DFT results

When a Ge dangling bond (backed by two O and one Ge) with added H near the interface of GeO2 on Ge(001) (model 2) (within non-crystalline GeO2, 1.2 Å from interface no. 1) is calculated with HSE (remark: one site in one model; a lower structure may be missing; not checked against measurements), the binding energy (positive if bound) relative to interstitial H 8.6 Å into the Ge (Fermi level at the VBM of Ge) is 1.64 eV, the binding energy (positive if bound) relative to interstitial H 8.6 Å into the Ge (Fermi level at mid-gap of Ge) is 2.30 eV and the binding energy (positive if bound) relative to interstitial H 8.6 Å into the Ge (Fermi level at the CBM of Ge) is 1.98 eV.